Computed values

| Formula | Space group | System | Theory | Remark | Result |
|---|---|---|---|---|---|
| Ca₃Pd₉B₂Sn | P3̄m1 | Cd(Ca) center (12-fold site), 1/6 substitution | LAK | - | density of states within about 0.4 eV of the Fermi level 0.325 states/eV per atom |
| WPtAl | I-4m2 | Cd substituting for Al (next to 6 Pt and 6 W), 1 in 8 | PBEsol | - | density of states within about 0.4 eV of the Fermi level 0.507 states/eV per atom |
| Zr6MnSi2 | P31m | neutral Si vacancy, 27-atom cell, from the pure elements | LDA | doubtful: it includes the strain energy of another functional's geometry | formation energy 3.69 eV |
| cubic perovskite SrSiO₃ | - | In(Sr) center, 1/8 substitution | TM | - | net spin moment of the cell 0.999 μB; largest spin moment on one atom 0.524 μB |
| Pb₂VO₂F₅ | P1̄ | Al(Pb) center (site 1 of 2), 1/8 substitution | PBEsol | - | net spin moment of the cell 1 μB; largest spin moment on one atom 0.652 μB |
| Al₄PAsSb₂ | P3m1 | (112̄0) facet, 8.3 Å thick film | EV93 | - | ionization energy 4.82 eV |
| α-PbO2-type GeO2 | Pbcn | Na substituting for Ge, 1 in 16 | TM | doubtful: it includes the strain energy of another functional's geometry | substitution energy 6.88 eV |
| LaBiO₄ | I4₁/a | - | r2SCAN | doubtful | hole mass (harmonic mean over directions) 3.251 m_e |
| SrPt₄In | F4̄3m | Tl(In) center, 1/4 substitution | WC | - | density of states within about 0.4 eV of the Fermi level 0.409 states/eV per atom |
| K₂MgCoH₆ | P3̄m1 | (112̄0) facet, 11.5 Å thick film | HSE06 | - | density of states within about 0.2 eV of the Fermi level 0.252 states/eV per atom |
| GaInSe₃ | Cmc2₁ | - | SevenNet-0+D3(BJ) (machine-learned potential) | - | volume 25.4 Å³/atom |
| BaAgGa₃ | I4mm | Ga(Ag)× center, 25-site supercell, all Δμ = 0 relative to the elemental phases | r2SCAN | - | formation energy -0.52 eV |